Simulation summary

Within ωB97X-D3(BJ), the gas-phase abstraction Ti(CH3CH(CH3)O)4 + CH3 → Ti(CH3CH(CH3)O)3(CH3C(CH3)O) + CH4 is found to have an entropy of the doublet transition state relative to the separated reactants at 298 K and 1 bar of -131.2 J/(mol K) and a ΔZPVE from the separated reactants to the doublet TS of -3.7 kJ/mol.